First-principles data

We ran N12 on Pb_Bi (site 2 of 2) in GeBi4Se7 [P-3m1, no. 164] (1 of 12 replaced) (remark: doubtful: it includes the strain energy of another functional's geometry) and found that its ΔE_sub is 0.6 eV.
When Ag substituting for Pd (site 3 of 3) in Y3Pd2Cu [P-3m1] (1 in 12) is calculated with DFT (PBEsol), the ΔE_sub is 1.1 eV.
When N_H (1-fold site) in Ca4Rh3H12 [Im-3m, no. 229] (1 of 24 replaced) is calculated with hybrid DFT (HSE06) (remark: doubtful), the ΔE_sub is 0.8 eV.
When Re_Sr in cubic strontium titanium trioxide [Pm-3m, no. 221] (1 of 8 replaced) is calculated with DFT (r2SCAN) (remark: doubtful: the cell's symmetry or starting geometry may have kept it from a lower structure), the ΔE_sub is 10.8 eV.
When As substituting for Ta in D022 TaPd3 [I4/mmm] (1 in 9) is calculated with DFT (PBEsol), the ΔE_sub is 1.2 eV.
When In_Ti in C54 titanium disilicide (1 of 12 replaced) is calculated with MACE-MPA-0 (machine-learned potential), the ΔE_sub is 3.9 eV.
When Ca_Nb (12-fold site) in Nb5Se4 [I4/m, no. 87] (1 of 15 replaced) is calculated with r2SCAN+rVV10, the ΔE_sub is 1.3 eV.
We ran DFT (PBEsol) on Bi_S in LaCu3S3 [R-3, no. 148] (1 of 12 replaced) and found that its ΔE_sub is 3.0 eV.